Calculated properties

crystal & symmetry & method & remark & highest phonon wavenumber at q = 0 (without LO–TO splitting) [cm⁻¹] \\
\hline
WGeSi & C2/m & PET-OMAD-S (machine-learned potential) & without LO-TO splitting & 381 \\
ordered In$_{0.4}$Al$_{0.6}$As & Imm2 & PET-OMAD-S+D3(BJ) (machine-learned potential) & without LO-TO splitting & 361 \\
Hf$_{5}$CN$_{4}$ & I4/m & MACE-MPA-0 (machine-learned potential) & without LO-TO splitting & 545 \\
YScN$_{2}$ & P4/mmm & DFT-PBE & without LO-TO splitting & 512 \\